According to r²SCAN, Pd3LiH4 (space group Pm-3m) has a volumetric mass density of 8.33 g cm⁻³, a signed distance to the hull of all other phases (positive above) of 28 meV per atom, an energy of cohesion of 3.12 eV/atom and a density of states at the Fermi energy of 0.27 per eV per atom.

At the r²SCAN level, Ba8BiV15O40(SeO3)8 (space group Pm) shows a volume per atom of 14.4 Å3/atom.

At the r²SCAN level, CuFe3Sr2As4 (space group P42/mcm) shows an E_f of -0.64 eV/atom.

According to r²SCAN+rVV10, ordered Mg0.5Zn0.5PSe3 (space group P21) has a calculated band gap of 2.05 eV.

According to r²SCAN, AuCu5CsP2 (space group P4/nmm) has a shear elastic modulus of 20 GPa and a modulus of elasticity in tension of 54 GPa.

According to r²SCAN, the (100) surface of Ag3AlO4 (space group P-43n) has a specific surface energy of 0.68 J/m².

According to r²SCAN, PaGaSe4 (space group P4/nbm) has a volumetric mass density of 6.41 g cm⁻³, a signed distance to the hull of all other phases (positive above) of 56 meV per atom and an energy of cohesion of 4.33 eV/atom.

According to r²SCAN+U+rVV10, the (11-1) face of FeO (space group I4/mmm) has a specific surface energy of 0.98 J/m².

According to r²SCAN+U+rVV10, Ni3Ca2O8 (space group P4332) has a volumetric mass density of 4.44 g cm⁻³ and a signed distance to the hull of all other phases (positive above) of 180 meV per atom.

According to r²SCAN, Ta5MgN6 (space group P63/mmc) has an E_f of -1.32 eV/atom.

According to r²SCAN+rVV10, In3Se4 (space group P-3m1) has a volumetric mass density of 6.15 g cm⁻³, a signed distance to the hull of all other phases (positive above) of 11 meV per atom, an energy of cohesion of 3.34 eV/atom and a density of states at the Fermi energy of 0.16 per eV per atom.

At the HSE level, Ir2BeO4 (space group Pnma) shows an E_f of -1.21 eV/atom.